First-principles data

InOF in Pmmn; r2SCAN+rVV10; In 5s orbital occupancy per atom 0.5; occupied In 5s band center relative to the valence band maximum -4.93 eV; In 5p orbital occupancy per atom 0.6; occupied In 5p band center relative to the valence band maximum -3.32 eV; O 2p orbital occupancy per atom 4.9; occupied O 2p band center relative to the valence band maximum -1.77 eV
BaFe2P4O14 in P-1; r2SCAN+U; Ba 5p orbital occupancy per atom 6.0; occupied Ba 5p band center relative to the valence band maximum -10.42 eV; Fe 3d orbital occupancy per atom 5.6; occupied Fe 3d band center relative to the valence band maximum -5.60 eV; P 3p orbital occupancy per atom 1.1; occupied P 3p band center relative to the valence band maximum -5.23 eV
cerium rhodium germanide CeRhGe3 in I4mm; r2SCAN; Ce 5d orbital occupancy per atom 2.1; EF-referenced center of mass of the occupied Ce 5d partial DOS -3.15 eV; Ce 4f orbital occupancy per atom 1.2; EF-referenced center of mass of the occupied Ce 4f partial DOS -0.52 eV; Rh 4d orbital occupancy per atom 8.4; EF-referenced center of mass of the occupied Rh 4d partial DOS -3.24 eV
AsIO5 in Cc; r2SCAN; As 4s orbital occupancy per atom 0.5; occupied As 4s band center relative to the valence band maximum -9.14 eV; As 4p orbital occupancy per atom 1.1; occupied As 4p band center relative to the valence band maximum -5.07 eV; I 5p orbital occupancy per atom 2.1; occupied I 5p band center relative to the valence band maximum -5.68 eV
Cu3Cr4P6O24 in P-1; r2SCAN+U; O 2p orbital occupancy per atom 5.1; occupied O 2p band center relative to the valence band maximum -3.86 eV
CsBr2Cl6 in C2/c; r2SCAN+rVV10; Cs 5p orbital occupancy per atom 6.0; occupied Cs 5p band center relative to the valence band maximum -6.74 eV; Br 4p orbital occupancy per atom 4.9; occupied Br 4p band center relative to the valence band maximum -2.29 eV; Cl 3p orbital occupancy per atom 5.1; occupied Cl 3p band center relative to the valence band maximum -2.27 eV
HgAg2SCl2 in Cmc21; r2SCAN+rVV10; Ag 4d orbital occupancy per atom 9.9; occupied Ag 4d band center relative to the valence band maximum -2.40 eV; Hg 5d orbital occupancy per atom 9.9; occupied Hg 5d band center relative to the valence band maximum -6.78 eV; S 3p orbital occupancy per atom 4.8; occupied S 3p band center relative to the valence band maximum -3.21 eV
zirconium palladium telluride ZrPd9Te2 in P4/mmm; r2SCAN; Zr 4d orbital occupancy per atom 2.7; EF-referenced center of mass of the occupied Zr 4d partial DOS -3.19 eV; Pd 4d orbital occupancy per atom 9.3; EF-referenced center of mass of the occupied Pd 4d partial DOS -2.76 eV; Te 5s orbital occupancy per atom 1.8; EF-referenced center of mass of the occupied Te 5s partial DOS -12.32 eV
ScNb3Ru4 intermetallic in Pmmm; r2SCAN; Sc 3d orbital occupancy per atom 1.8; EF-referenced center of mass of the occupied Sc 3d partial DOS -2.92 eV; Nb 4d orbital occupancy per atom 4.0; EF-referenced center of mass of the occupied Nb 4d partial DOS -3.53 eV; Ru 4d orbital occupancy per atom 7.3; EF-referenced center of mass of the occupied Ru 4d partial DOS -3.37 eV
La3Pd2AgIn3 intermetallic in P-62m; r2SCAN; La 5d orbital occupancy per atom 2.1; EF-referenced center of mass of the occupied La 5d partial DOS -2.08 eV; La 4f orbital occupancy per atom 0.2; EF-referenced center of mass of the occupied La 4f partial DOS -1.55 eV; Pd 4d orbital occupancy per atom 9.2; EF-referenced center of mass of the occupied Pd 4d partial DOS -3.16 eV
LaAu8Ga4 intermetallic in I4/mmm; r2SCAN; Ga 4s orbital occupancy per atom 1.2; EF-referenced center of mass of the occupied Ga 4s partial DOS -7.23 eV; Ga 4p orbital occupancy per atom 2.5; EF-referenced center of mass of the occupied Ga 4p partial DOS -4.35 eV
Y2Ti2O7 in C2/m; r2SCAN; Y 4d orbital occupancy per atom 1.1; occupied Y 4d band center relative to the valence band maximum -2.31 eV; Ti 3d orbital occupancy per atom 2.0; occupied Ti 3d band center relative to the valence band maximum -2.48 eV; O 2p orbital occupancy per atom 4.9; occupied O 2p band center relative to the valence band maximum -1.74 eV
calcium lutetium titanium oxide Ca3LuTi4O12 in Pm; r2SCAN+U; O 2p orbital occupancy per atom 5.1; EF-referenced center of mass of the occupied O 2p partial DOS -5.43 eV
MgCdSn2As4 in I-4; r2SCAN+rVV10; Cd 4d orbital occupancy per atom 10; occupied Cd 4d band center relative to the valence band maximum -8.30 eV; Sn 5s orbital occupancy per atom 1.3; occupied Sn 5s band center relative to the valence band maximum -7.91 eV; Sn 5p orbital occupancy per atom 2.2; As 4s orbital occupancy per atom 1.7
zirconium trialuminide in Pmmn; r2SCAN; Zr 4d orbital occupancy per atom 3.5; EF-referenced center of mass of the occupied Zr 4d partial DOS -1.99 eV; Al 3p orbital occupancy per atom 2.1; EF-referenced center of mass of the occupied Al 3p partial DOS -3.42 eV
barium indium tantalum oxide Ba4InTaO8 in Cmmm; r2SCAN; Ba 5p orbital occupancy per atom 5.9; occupied Ba 5p band center relative to the valence band maximum -10.72 eV; In 5s orbital occupancy per atom 0.6; occupied In 5s band center relative to the valence band maximum -4.97 eV; In 5p orbital occupancy per atom 0.7; occupied In 5p band center relative to the valence band maximum -3.07 eV